First-principles data

r²SCAN+rVV10 run on amorphous HfO2 surface bearing 6.7 OH groups per nm², ZrCl4 adsorbed on a full inhibitor layer of (dimethylamino)trimethylsilane (bound by SiMe3(NMe2) + H* → SiC3H9* + C2H7N; 2.5 per nm²), less one molecule per cell,, slab cell with a surface area of 1.19 nm² (remark: not checked against measurements; one patch of a glass that a learned potential made) finished: adsorption energy for molecular (undissociated) adsorption, negative if favourable = -2.24 eV